Computed values

When a (10-10)-oriented surface of Mg3RhCu2 (P-3m1) (7.6 Å film) is calculated with r2SCAN+D3(BJ)-ATM, the calculated energy gap is 0.00 eV. When a (10-10) film of CsBr (about 13 Å thick) is calculated with DFT-LDA, the calculated energy gap is 4.05 eV.